DFT results

Crystal	Space group	Functional	Result
rock-salt ScSb	Fm-3m	HSE06	electronic DOS in a window of about ±0.2 eV centered on the Fermi energy 0.116 states/eV per atom; polycrystalline shear modulus in the Voigt-Reuss-Hill approximation 42.76 GPa; E<sub>VRH</sub> 107.1 GPa; C<sub>11</sub> 163.5 GPa; C<sub>12</sub> 26.48 GPa; C<sub>44</sub> 30.89 GPa
BiIrTe	Pmn2<sub>1</sub>	r²SCAN	electronic DOS in a window of about ±0.2 eV centered on the Fermi energy 0.142 states/eV per atom; polycrystalline shear modulus in the Voigt-Reuss-Hill approximation 63.51 GPa; E<sub>VRH</sub> 160.5 GPa; Poisson's ratio from the Hill-averaged bulk and shear moduli 0.264; polycrystalline P-wave velocity 4.082 km s⁻¹; transverse wave speed c<sub>T</sub> in a polycrystalline solid 2.312 km s⁻¹